Calculated properties

CGeSi$_{2}$(11$\bar{2}$0) slab in P3m1, no. 156, film 7.0 angstroms in thickness by rev-vdW-DF2 (remark: doubtful: it includes the strain energy of another functional's geometry) -> E$_{surf}$ 0.99 J/m^2
titania, (101)-oriented slab, ca. 10 Å thick by GGA-PBE -> electron affinity χ 4.56 eV
ClHK$_{2}$ in R$\bar{3}$m, no. 166 by GGA-PBE -> electron effective mass 0.51 m0
AsGa$_{6}$P$_{5}$ in R3, no. 146, lead atom occupying a gallium lattice site (PbGa) (site 3 of 4), 1 out of 12 by PW91 (remark: doubtful) -> total spin moment m$_{s}$ of the cell 0.183 Bohr magnetons, highest spin magnetic moment among all atomic sites 0.035 Bohr magnetons
ordered InSe$_{0.5}$S$_{0.5}$ in P3m1, no. 156, nanosheet, number of layers: 1 by r2SCAN+D3(BJ) -> calculated E$_{g}$ (direct) 2.276 eV
HfS$_{4}$Sn in P$\bar{3}$m1, no. 164, neutral antisite sulfur on the tin sublattice (SSn), relative to the pure elements, supercell of 24 atoms by rev-vdW-DF2 -> formation enthalpy 2.65 eV
β-NaFeO2-type magnesium silicon nitride(100) slab, film 13.2 angstroms in thickness by GGA-PBEsol -> E$_{surf}$ 2.04 J/m^2
zinc-blende aluminium phosphide in F$\bar{4}$3m, no. 216 by GGA-PBE -> V/N 20.9 Å³ per atom
As$_{4}$K$_{4}$NiPd in C2/m, no. 12 by GGA-PBEsol -> Hill-averaged shear modulus G$_{H}$ 13.07 GPa, VRH-averaged elastic modulus E 33.03 GPa, highest phonon frequency at q = 0 for the cell used in the calculation 325.1 cm^-1, ΔH$_{mix}$ relative to K$_{2}$NiAs$_{2}$ (Cmcm) and K$_{2}$PdAs$_{2}$ (Cmcm) -1.276 meV/atom, ν$_{H}$ 0.264, longitudinal sound speed in the polycrystalline material 3.243 km/s
cadmium tin diphosphide in R3m, no. 160, bismuth atom occupying a tin lattice site (BiSn), 1 out of 7 by LDA (remark: doubtful: it includes the strain energy of another functional's geometry) -> substitution energy 0.98 eV
Al$_{3}$AsInN$_{2}$P in Pm, no. 6 by GGA-PBE -> DOS within ~0.4 eV of E$_{F}$ 0.092 states/eV per atom, ΔH$_{mix}$ relative to InAl$_{3}$N$_{2}$P$_{2}$ (Pm) and InAl$_{3}$N$_{2}$As$_{2}$ (Pm) 3.028 meV/atom
AsCuEu in P6$_{3}$/mmc, no. 194, neutral antisite copper on the arsenic sublattice (CuAs), 24 atoms/cell by r²SCAN (remark: doubtful) -> DOS within ~0.4 eV of E$_{F}$ 1.061 states/eV per atom, DOS spin polarization near E$_{F}$ 81.80 %
cubic indium(III) phosphide(110) slab in F$\bar{4}$3m, no. 216, film 8.3 angstroms in thickness by GLLB-SC -> calculated E$_{g}$ (direct) 2.423 eV [experiment: bulk InP (F-43m): band gap = 1.35 eV (300 K)]
AlO$_{14}$Sc$_{2}$Si$_{4}$Y in C2, no. 5 by r2SCAN0 (remark: doubtful: it includes the strain energy of another functional's geometry) -> ΔH$_{mix}$ relative to ScYSi$_{2}$O$_{7}$ (C2) and ScAlSi$_{2}$O$_{7}$ (C2) 29.73 meV/atom
FeNi, (110)-oriented slab, thickness of about 10 Å, with substitution of the outermost Fe by Ru by GGA-PBE -> DOS within ~0.2 eV of E$_{F}$ 1.138 states/eV per atom, DOS spin polarization near E$_{F}$ 5.07 %, highest spin magnetic moment among all atomic sites 2.539 Bohr magnetons
BrMoTe$_{4}$, neutral molybdenum vacancy (VMo) in a sheet, relative to the pure elements, supercell of 36 atoms by LDA -> formation enthalpy 2.26 eV
Mo2S3Se in P-3m1, Bi substituting for Se, 1 in 6 by r2SCAN+D3(BJ) (remark: doubtful: the moment doesn't fit the electron count, so bands are partly filled on this k-mesh) -> total spin moment m$_{s}$ of the cell 0.503 Bohr magnetons, highest spin magnetic moment among all atomic sites 0.084 Bohr magnetons
Al$_{4}$CuIr in I422, no. 97, neutral antisite iridium on the copper sublattice (IrCu), relative to the pure elements, supercell of 24 atoms by GGA-PBE -> formation enthalpy -0.92 eV
Li2Sn5 in P4/mbm, (100) surface, 5.1 Å film by PET-OMat-S (machine-learned potential) -> E$_{surf}$ 0.38 J/m^2
InAlS3 in Cm, sheet, 1 layer by PBE+D3 (remark: doubtful) -> VBM depth below vacuum 6.50 eV
NaH in Fm-3m, (110) surface, 6.8 Å film by revPBE+D3 (remark: doubtful: it includes the strain energy of another functional's geometry) -> E$_{surf}$ 0.74 J/m^2
In2AlP2As in P3m1, (11-20) surface, 6.1 Å film by SCAN -> electron affinity χ 4.74 eV
GeSi$_{13}$ in R3m, no. 160, neutral silicon vacancy (VSi) (site 1 of 13), Si-rich case, periodic cell with 42 atoms by PET-OMat-S (machine-learned potential) -> formation enthalpy 3.59 eV
TiGeSi in C2/c, (010) surface, 4.2 Å film by GGA-PBEsol -> DOS within ~0.2 eV of E$_{F}$ 0.771 states/eV per atom